With r²SCAN, we obtain for CuPt-ordered AlAs2Ga [R3m] a linear pressure coefficient of Eg of 82.6 meV/GPa, a theoretical dE_g/d ln V of -6.13 eV, a theoretical hydrostatic deformation potential of the lowest direct gap (dE/d ln V) of -6.13 eV and a K of 74.2 GPa.
With r2SCAN+rVV10, we obtain for I6SSn4 [C2/m] a linear pressure coefficient of Eg of -48.0 meV/GPa, a theoretical dE_g/d ln V of 0.97 eV, a theoretical hydrostatic deformation potential of the lowest direct gap (dE/d ln V) of 2.02 eV and a K of 20.1 GPa.